compound; symmetry; case; theory; remark; result
Bi₄Si₆O₁₇Br; Pm; -; r2SCAN meta-GGA; -; "lattice parameter a 7.057 angstrom; b-axis lattice constant 9.633 angstrom; c-axis lattice parameter 7.068 angstrom"
Cd2Zn3S4Se; I-4m2; (100) surface, 7.9 Å film; GGA-PBEsol; -; "mean nearest-neighbour distance 2.340 angstrom; film thickness measured between the outermost atomic centers 6.393 angstrom; smallest interatomic separation 2.268 angstrom"
Sn₄CuCo(112̄0) slab; R3̄m; 6.6 Å thick film; HSE06 hybrid DFT; doubtful: it includes the strain energy of another functional's geometry; surface formation energy 0.8 J m-2
RuNiLa₂O₆(010) slab; P2₁/c; 5.6 Å thick film; GGA-PBEsol; doubtful; surface formation energy 1.2 J m-2
Ta₄Sr₃O₁₂; Im3̄; Nᵢ×, 38-atom simulation cell; r2SCAN meta-GGA; -; D(E) averaged from about 0.4 eV below to about 0.4 eV above E_F 0.089 states/eV per atom
ZnAg₂La(112̄0) slab; R3̄m; 4.6 Å thick film; HSE12+SOC; doubtful: it includes the strain energy of another functional's geometry; surface formation energy 0.9 J m-2
Ga₂Au₃Y; P1̄; -; r2SCAN meta-GGA; -; D(E) averaged from about 0.4 eV below to about 0.4 eV above E_F 0.324 states/eV per atom
CuNi₂Mn(100) slab; I4/mmm; 3.6 Å thick film; r2SCAN meta-GGA; -; "D(E) averaged from about 0.2 eV below to about 0.2 eV above E_F 0.653 states/eV per atom; spin polarization ratio near the Fermi energy -51.30 %; highest spin moment of any atom 4.188 μ_B"
Ga₅CuO₈; F4̄3m; V_Ga× (6-fold site), 28-atom simulation cell; GGA-PBEsol; -; "D(E) averaged from about 0.4 eV below to about 0.4 eV above E_F 0.269 states/eV per atom; spin polarization ratio near the Fermi energy -65.80 %; total spin magnetic moment of the cell 3 μ_B; highest spin moment of any atom 0.718 μ_B"
LiCNS(010) slab; Pnma; 9.1 Å thick film; HSE06 hybrid DFT; -; conduction band minimum below the vacuum level 1.7 eV
Al₂Ga₅InN₈; P4̄m2; C_N (next to 1 Al and 3 Ga), 1 in every 16 substituted; r2SCAN meta-GGA; -; substitutional energy 3.9 eV
Zr4CSb2As; P-3m1; (11-20) surface, 3.6 Å film; HSE06 hybrid DFT; doubtful: it includes the strain energy of another functional's geometry; surface formation energy 1.1 J m-2
Al₉Ni₂Sr; P6/mmm; Pd_Ni, 1 in every 12 substituted; GGA-PBEsol; -; substitutional energy 0.0 eV
Y₃La₃PSb₅; P1; -; TM; -; D(E) averaged from about 0.4 eV below to about 0.4 eV above E_F 0.185 states/eV per atom
Mg₂Cd₈SeSTe₈; P1; -; r2SCAN meta-GGA; -; "hole conductivity effective mass (directional harmonic mean) 0.276 m_e; E_mix (ref. Cd₄MgSTe₄ and Cd₄MgSeTe₄, both Cm) 0.136 meV per atom"
AgCNTe; Pnnm; -; r2SCAN meta-GGA; -; mean atomic volume 26 Å^3/atom